Computed values

Compound  Case  Method  Bond length from Cu to the ligand's amide N [Å]  Shortest copper–water bond length [Å]  Length of the longest copper–water bond [Å]
[Cu(H2NSO3)(H2O)5]+ in water  octahedral, doublet, ligand bound by 1 amide N; ligand, in any protonation state: sulfamate  B3LYP-D4/C-PCM with no outer waters  2.058  2.033  2.327